First-principles data

[DFT-r2SCAN] hexagonal MoVTiN3 (No. 190): formation energy = -1.3 eV/atom
[r2SCAN+rVV10] trigonal In3Mg2Te4 (No. 164): magnetic moment per atom = 0.0 μB/atom
[DFT-r2SCAN] orthorhombic Ni3B (trinickel boride) (No. 62), (301) facet, spin-restricted: WF = 5.0 eV
[r2SCAN+rVV10] orthorhombic CrSiTeO8 (No. 20): formation energy = -1.8 eV/atom
[r2SCAN+U] AgFeO3 (Cmcm): magnetic moment per atom = 0.0 μB/atom
[DFT-r2SCAN] MoSeS (P-6m2): shear modulus μ = 27 GPa, E-modulus = 67 GPa
[r2SCAN+U] tetragonal TiFe2SrBa2O8(101) surface (No. 123): E_surf = 1.1 J m-2
[DFT-r2SCAN] Ti3N (P6322), (10-11) surface: WF = 3.2 eV
[DFT-r2SCAN] hexagonal HeHf18 (No. 187), spin-restricted: mass density = 13.05 g cm⁻³, E_coh = 5.88 eV/atom, total density of states (TDOS) at EF = 0.591 per eV per atom
[DFT-r2SCAN] Co2TiGa (Fm-3m), (110) surface: WF = 4.5 eV
[DFT-r2SCAN] monoclinic AlPt6Co3Nb20 (No. 6): shear modulus μ = 97 GPa, E-modulus = 253 GPa
[DFT-r2SCAN] tetragonal ZnIr2Te (No. 129): magnetic moment per atom = 0.0 μB/atom
[DFT-r2SCAN] triclinic W6OsTiBa16O40(11-3) surface (No. 1) (remark: may be polar): E_surf = 0.6 J m-2
[DFT-r2SCAN] orthorhombic Al3Ru2Fe (No. 65): V/N = 13 Å³ per atom
[DFT-r2SCAN] orthorhombic NiMg5Nd (No. 63) (remark: 4f moments left out): magnetic moment per atom = 0.0 μB/atom
[DFT-r2SCAN] hexagonal Au2CuZr6(10-10) surface (No. 189): E_surf = 1.6 J m-2